rev-vdW-DF2 predicts that the band of the torsion of CH3 bonded to three Ru (one mode per cell) at the reacting site after the step OMe* → O* + CH3* (earlier: OMe is adsorbed alone) on clean (0001) surface of ruthenium (A_cell = 1.0 nm²) (remark: such values missed their lab check in r2SCAN+rVV10; the product may have lower forms) has a wave number (harmonic) of 469 1/cm.

one-shot HSE06 on r2SCAN+rVV10 orbitals and geometries gives an unsupported (100) nanosheet comprising 6 cationic layers of orthorhombic Pca21-ZrO2 (polar axis c, 1×2 cell, bare, 1 Be for Zr and 1 O vacancy per 51 Å² cell, dopants in the middle layers) (remark: not checked against measurements; the doped film is only metastable; the k-mesh can miss a band edge) an ionisation energy on the higher-vacuum-level side of 8.35 eV, an IP (surface with the lower vacuum level) of 8.13 eV, an E_vac − E_CBM at the surface with the higher vacuum level of 3.33 eV, an EEA on the low-vacuum-level side of the slab of 3.12 eV and a calculated band gap (counting any surface states) of 5.0 eV.